Computed values

Task: estimate the result of a mean-field microkinetic model on RPBE//rev-vdW-DF2 (worse than guessing on published processes) for thermal ALD of HfSi on Si-terminated HfSi(210) (axes b < c < a) from Hf(CH3O)(MeCp)2(CH3), then SiH2Cl2 (doses: 10 Pa for 2 s then 100 Pa for 10 s, with 5 s purges) (remark: this model missed its lab check; the model has no sink for the precursor's carbon, so any that stays limits growth; no growth of HfSi; that may be false, as this functional puts deposition too far uphill).
Answer: net areal density of Hf atoms added per cycle at 400 °C 0.00 atoms/nm² and net areal density of Si atoms added per cycle at 400 °C 0.00 atoms/nm²